[LDA] orthorhombic CuAu3Al2 (No. 31): volume = 15 Å³/atom
[HSE06] tetragonal MgIn2Se4 (No. 82): volume = 29 Å³/atom
[HSE06] tetragonal SrPtSi4O10 (No. 130): volume = 14 Å³/atom
[HSE06] rhombohedral Ba7SrPb6Ti2O24 (No. 146): formation energy = -2.1 eV/atom
[PBEsol] rhombohedral Zr3Ge2C2 (No. 166): calculated band gap = 0.0 eV
[HSE06, as a correction to r2SCAN+rVV10] (001)-oriented monoclinic HgCdZn(SH)S2Cl surface (No. 11): ionisation energy by HSE06 at the most stable face = 7.58 eV, electron affinity by HSE06 = 5.11 eV
[HSE06] HgInAlSiAs4 (I-4): net magnetic moment = 0.0 μB/atom
[r2SCAN+U] orthorhombic MnUO4 (No. 65): density = 7.54 g/cm³, energy above competing phases = -19 meV/atom; vs experiment: MnUO4 (Imma): density 7.38 g/cm³ (directly measured, about 2% below X-ray density)
[r2SCAN] trigonal ScTiN (No. 164): largest atomic moment = 0.13 μB, magnetisation = 0.00 T, size of the spin polarisation at Fermi level = 0.00 %, lead of parallel spins over the best other order = -41.2 meV per magnetic atom
[r2SCAN+rVV10] (110)-oriented tetragonal NaAlTe2 surface (No. 140): surface energy = 0.3 J/m2
[r2SCAN] TiTa6V12WS38 (P3): calculated band gap = 0.1 eV
[r2SCAN] AlAsO4 (Cmmm): calculated band gap = 2.3 eV